DFT results

SrAgZnAl2 in Imm2
functional: BLYP
remark: doubtful: it includes the strain energy of another functional's geometry
E_form: -0.32 eV/atom

Ti6InGaN2 in #225
functional: LAK
DOS within ~0.4 eV of EF: 1.111 states/eV per atom

Mg4Ga4PN3 in #107
functional: r²SCAN
DOS within ~0.4 eV of EF: 0.137 states/eV per atom
highest phonon frequency at q = 0 for the cell used in the calculation: 729.5 cm⁻¹

LaAg2Al2 in I4/mmm, +3% uniaxial strain along [110]
functional: LDA
DOS within ~0.2 eV of EF: 0.595 states/eV per atom
E(ε) − E(0): 3.605 meV/atom
tension-positive uniaxial stress: 1.889 GPa

Ti2CoPb in #216
functional: WC
magnetic moment: 0.73 μ_B/atom

YAgSSe in #166
functional: PET-MAD-S 1.6 (machine-learned potential)
atomic volume: 23.5 Å³/atom

Cs3Rb2CuSb2 in #166, applied [0001]–[11-20] shear of +3%
functional: HSE
calculated band-gap energy: 1.60 eV

Cu2HgSiS4 in #121
functional: HISS
hole effective mass (harmonic mean over directions): 0.529 m_0